First-principles data

Formula & Case & Functional & Result \\
\hline
atomic O adsorbed on bare rutile GeO2(110) & coverage 0.93 per nm² & r2SCAN+rVV10 & shortest O-Ge bond length between adsorbate and surface 1.92 Å; shortest bond length between adsorbate O and surface O 1.48 Å \\
SiMe3(OMe) adsorbed on bare Ge(100), with buckled dimers (p(2×2)) & coverage 0.78 per nm², intact & r2SCAN+rVV10 & shortest O-Ge bond length between adsorbate and surface 2.10 Å; largest-magnitude change in Si-O bond length on adsorption (signed) 0.071 Å; largest-magnitude change in C-O bond length on adsorption (signed) 0.036 Å; largest-magnitude change in Si-C bond length on adsorption (signed) -0.015 Å \\